An I atom (bonded to 2 Ru of the surface) of reacted SiH2I2 (split into SiH (on Ru), H (on Ru), I (on Ru) and I (on Al and Ru)) on bare RuAl(110) (coverage 1.00 per nm²) was studied in RPBE ΔSCF on r2SCAN+rVV10 geometries (remark: not checked against measurements; other products may be lower), where its I 3d5/2 XPS chemical shift referenced to I bonded to Si in the free SiH2I2 molecule after addition of the adsorbate-free surface's work function equals -2.34 eV.
As on Si's site next to B on Si's site in alpha-quartz SiO2 [P3221] (charge +1, spin 1/2, about C1 symmetry, nucleus: Si with 4 O at 1.60 to 1.65 Å, 3.32 Å from the atom with the most spin) was studied in DD-PBE0 on HSE06 geometries (remark: HSE06, which gave the structure, may spread the hole too far), where its ∫(ρ↑ − ρ↓) dV over the atom's Voronoi cell equals -0.002 electrons.